Computed values

With HSE, we obtain for ZnCd₂Mg₂S₅ (space group P1) (P1 atomic arrangement with 60% mixed pairs) an energy of formation of -1.1 eV per atom.
Calculations on Ag2CdGeTe3S (space group Cm) (Cm order with 50% unlike pairs) with GGA-PBEsol yield an energy of formation of -0.2 eV per atom.
Calculations on Mg3MnO4 (space group Cmmm) with r²SCAN yield a mean electron mass of 0.35 electron masses.
With r²SCAN, we obtain for Ru₇Ti₅ (space group P-3m1) a density of states within about 0.4 eV of the Fermi level of 1.025 states/eV per atom.